Computed values

| Crystal | Symmetry | System | Functional | Remark | Result |
|---|---|---|---|---|---|
| Sc2Te | C2/m | - | PET-MAD-S 1.6 (machine-learned potential) | without LO-TO splitting | ω_max(Γ) 238 cm^-1 |
| MoSi2-type Al2Os (100) | - | 9.5 Å film | LAK | doubtful | work function 4.17 eV |
| KCNS | Pbcm | (010) surface, 6.6 Å film | DFT (r2SCAN) | - | γ_surf 0.20 J m-2 |
| orthorhombic Cu5CoY6 | No. 71 | - | MACE-MPA-0 (machine-learned potential) | - | Hill shear modulus 33.49 GPa; modulus of elasticity (Hill average) 86.82 GPa; Voigt-Reuss-Hill Poisson ratio ν_VRH 0.296; vL (polycrystal) 4.378 km s⁻¹; vt (polycrystal) 2.356 km s⁻¹; Debye temperature derived from elastic moduli 284.4 K |